DFT results

Task: estimate the HSE12s result for Zr2Hf2CoIrSi4 in C222.
Answer: calculated bandgap energy 0.0 eV

Task: estimate the HSE06 result for CsK2Cu3As2 in R-3m (at 4 GPa).
Answer: calculated bandgap energy 1.7 eV